First-principles data

The (010) surface of Al2GaP2As (Imm2) (5.9 Å film) was studied in RPBE+D3, where its ionization potential (IP) equals 5.24 eV. the (010) orthorhombic TlYBr₄ surface (Cmmm) (5.2 Å thick film) was studied in PBEsol, where its ionization potential (IP) equals 6.46 eV. Within PBEsol, a slab model of the (110) surface of aluminum nitride (~9 Å thick, outermost Al replaced by Ga) is found to have an ionization potential (IP) of 4.60 eV. Within HSE06, the (112̄0) trigonal SnLi₂N₂ surface (P3̄m1) (4.9 Å thick film) is found to have an ionization potential (IP) of 4.91 eV. A two-dimensional crystal of monoclinic Sb₂SeTe₂ (Pm) (1-layer-thick film) was studied in LDA (remark: doubtful), where its ionization potential (IP) equals 5.04 eV. the (100) tetragonal hafnia surface (9.0 Å thick film) was studied in HSE06@PBE, where its ionization potential (IP) equals 6.23 eV. Within WC, the (0001) surface of SiGe (R-3m) (19.2 Å film, hydrogen-capped) is found to have an ionization potential (IP) of 4.44 eV. A two-dimensional crystal of PbZnCl₆ was studied in LDA, where its ionization potential (IP) equals 8.01 eV. Within r2SCAN+D4, the (001) monoclinic Al₂Ga₂SiO₈ surface (C2/m) (22.4 Å thick film) is found to have an ionization potential (IP) of 6.83 eV. the (112̄0) rhombohedral BeSiP₂ surface (R3m) (10.8 Å thick film) was studied in PBEsol, where its ionization potential (IP) equals 5.27 eV. Within PW91, a (001) slab of stishovite (silicon dioxide) (5.4 Å thick film) is found to have an ionization potential (IP) of 7.93 eV. When SiO2 (amorphous) is measured, the ionisation energy is 9.4 eV. the (112̄0) trigonal Zn₂SSe surface (P3m1) (7.9 Å thick film) was studied in PBE, where its ionization potential (IP) equals 6.02 eV. A sheet of 1T-PtSe2 (P-3m1) (3 layers) was studied in MS2, where its ionization potential (IP) equals 4.76 eV. the (110) CsCl-type rubidium bromide surface (Pm3̄m) (11.5 Å thick film) was studied in PBE+D3, where its ionization potential (IP) equals 5.28 eV. Within HSE06, the (100) orthorhombic ZnHg₂TeS₂ surface (Imm2) (8.6 Å thick film) is found to have an ionization potential (IP) of 6.08 eV. A two-dimensional crystal of orthorhombic AlCrO₂Cl₂ (Pmm2) (N = 2 layers) was studied in r2SCAN (remark: doubtful), where its ionization potential (IP) equals 6.60 eV. Within PBE+D3, the (101̄1) hexagonal tin(IV) selenide surface (P6₂22) (10.1 Å thick film) (remark: doubtful: the cells may differ in a second way, such as a distortion that only some of them made, so their differences needn't come from the stated change) is found to have an ionization potential (IP) of 5.96 eV. the (010) orthorhombic tantala surface (Cmmm) (13.0 Å thick film) was studied in PBE, where its ionization potential (IP) equals 5.63 eV. A two-dimensional crystal of orthorhombic silver nitrite (Imm2) (N = 2 layers) was studied in r2SCAN+D4, where its ionization potential (IP) equals 6.61 eV. Within PBEsol, the (010) orthorhombic cadmium orthostannate surface (Pbam) (14.9 Å thick film) is found to have an ionization potential (IP) of 5.94 eV. Within HSE06@PBE, a two-dimensional crystal of orthorhombic W₂SSe₃ (Pmn2₁) (1-layer-thick film) (remark: doubtful) is found to have an ionization potential (IP) of 5.58 eV. the (100) tetragonal SnSi₂Ge₃ surface (I4̄m2) (H-terminated 6.1 Å slab) was studied in PBE, where its ionization potential (IP) equals 4.47 eV. Within PBEsol, the (11-20) surface of CdMnS2 (R3m) (8.2 Å film) (remark: not the ground state) is found to have an ionization potential (IP) of 4.85 eV. Within LDA, the (110) cubic BiCoTi surface (F4̄3m) (10.5 Å thick film) is found to have an ionization potential (IP) of 4.46 eV. the (100) tetragonal InSc₃N₄ surface (I4/mmm) (11.3 Å thick film) was studied in r2SCAN, where its ionization potential (IP) equals 4.11 eV. Within r2SCAN, the (110) HP3-silicon disulfide surface (5.7 Å thick film) is found to have an ionization potential (IP) of 7.02 eV. Within HSE06, the (311) diamond-cubic germanium surface (H-terminated 8.7 Å slab) is found to have an ionization potential (IP) of 5.21 eV. the (010) β-manganese pyrovanadate surface (12.8 Å thick film) was studied in r2SCAN, where its ionization potential (IP) equals 5.21 eV. Measurements on Mn2V2O7 (phase not stated) find an ionisation energy of 5.5 eV (n-type film, UPS). A two-dimensional crystal of trigonal GeSSe (P3m1) (N = 3 layers) was studied in HSE06 (remark: doubtful: the step to a band edge, which was taken from another method's bands, may not hold here), where its ionization potential (IP) equals 6.42 eV. Within revPBE+D3(BJ), the Au_Hg defect in a sheet of mercuric sulfate (1 of 4 replaced) is found to have an ionization potential (IP) of 6.93 eV. the (010) orthorhombic disilicon dinitride oxide surface (Cmc2₁) (8.3 Å thick film) was studied in PBEsol, where its ionization potential (IP) equals 6.59 eV. Within r2SCAN+rVV10, a two-dimensional crystal of orthorhombic stannous oxide (Pmn2₁) (1-layer-thick film) is found to have an ionization potential (IP) of 5.71 eV. As measured, SnO (P4/nmm) has an ionisation energy of 4.65 eV (film, p-type, measured in air, photoelectron spectroscopy in air).